{"formula": "K7Cs2O3I3", "sg": "P4/mmm", "xc": "r²SCAN+rVV10", "magnetic moment [μB/atom]": 0.00}
{"formula": "W2LiN4H3", "sg": "R3m", "xc": "vdW-DF3-opt2", "magnetic moment [μB/atom]": 0.00}
{"formula": "TiZrSb", "sg": "I4/mmm", "xc": "r²SCAN+rVV10", "remark": "the magnetic order is undecided", "magnetic moment [μB/atom]": 0.05}
{"formula": "TeO2", "sg": "P3_121", "xc": "r²SCAN+rVV10", "magnetic moment [μB/atom]": 0.00}
{"formula": "Li6O2(O2)", "sg": "P31", "xc": "r2SCAN", "magnetic moment [μB/atom]": 0.00}
{"formula": "KPd2Sb2", "sg": "I4/mmm", "xc": "r2SCAN", "magnetic moment [μB/atom]": 0.00}
{"formula": "PtPo", "sg": "P6_3/mmc", "xc": "r²SCAN+rVV10", "magnetic moment [μB/atom]": 0.00}
{"formula": "TaCO4", "sg": "Cmmm", "xc": "r²SCAN+D4", "magnetic moment [μB/atom]": 0.00}